At the DFT (PBEsol) level, Pd2AuCu3Sn6 in R3 (remark: doubtful) shows an energy relative to the composition-weighted average of AuCuSn2 and PdCuSn2 in their R3 forms of -11.20 meV/atom.